DFT results

RhRu$_2$LaB$_2$ (space group #65); r²SCAN; Ru quadrupolar coupling magnitude: 76.1 MHz; position of the highest-frequency peak in the ruthenium NQR spectrum: 22.0 MHz; rhodium electric field gradient (V$_{zz}$): -7.05 ×10²¹ V/m²; asymmetry parameter of the electric field gradient at Rh: 0.34; boron electric field gradient (V$_{zz}$): 0.30 ×10²¹ V/m²; asymmetry parameter of the electric field gradient at B: 0.46